Calculated properties

compound; theory; ΔE vs. initial structure [eV]
Si: silicon with 1 B, 1 O and 1 H added, and 2 Si removed, structure 7efd51; PBEsol; -0.40